DFT results

Within HSEsol, the (100) surface plane of zirconium tantalum carbide (Zr₃Ta₂C₅) [C2/m] (9.3 Å slab) is found to have a calculated band gap Eg of 0.00 eV.
Within r2SCAN meta-GGA, the (110) surface plane of intermetallic Sc₃HfCu₂ [P4/mmm] (4.5 Å slab) is found to have a calculated band gap Eg of 0.00 eV.
YInAl2 [P4/mmm] was studied in HSE06 hybrid DFT, where its calculated band gap Eg equals 0.00 eV.
The (010) surface plane of zirconium sulfide (Zr₃S) [Cmcm] (10.0 Å slab) was studied in HSE06 hybrid DFT, where its calculated band gap Eg equals 0.00 eV.
zirconium indium antimonide (ZrInSb₂) [Amm2] was studied in HSE06 hybrid DFT, where its calculated band gap Eg equals 0.00 eV.
Within HSEsol, the (100) surface of SrNiGe2 [Cmmm] (4.1 Å film) is found to have a calculated band gap Eg of 0.00 eV.
Within r2SCAN+D3(BJ), AgSbGa2S5 [P3m1] is found to have a calculated band gap Eg of 0.00 eV.
Within DFT (PBEsol), In2Al3P5 [R3m] is found to have a calculated band gap Eg of 1.01 eV.
The (112̄0) surface plane of intermetallic YNi₄ZnSn₂ [R3̄m] (6.3 Å slab) was studied in r2SCAN+rVV10, where its calculated band gap Eg equals 0.00 eV.
A sheet of Zr2Pt3Se10 [C2/m] (2 layers) was studied in HSEsol+SOC, where its calculated band gap Eg equals 1.06 eV.
The (010) surface plane of Cu₂GeO₃ [Cc] (5.3 Å slab) was studied in HSE06 hybrid DFT, where its calculated band gap Eg equals 2.37 eV.
Within HSE03, CeAgSi2 [Cmcm] is found to have a calculated band gap Eg of 0.00 eV.
Within HSE06 hybrid DFT, the (110) surface plane of magnesium rhodium antimonide (MgRhSb) [F4̄3m] (10.9 Å slab) is found to have a calculated band gap Eg of 0.00 eV.
Within HSE06 hybrid DFT, the (100) surface of Ag7Cu2 [C2/m] (17.3 Å film) is found to have a calculated band gap Eg of 0.00 eV.
tantalum cobalt nickel silicide (TaCoNiSi₃) [R3m] was studied in HSE12s (remark: doubtful: the gap is so narrow that the bands may be crossed or inverted), where its calculated band gap Eg equals 0.02 eV.
intermetallic Ti₃Cu₂Ga [P4/mmm] was studied in vdW-DF3-opt1, where its calculated band gap Eg equals 0.00 eV.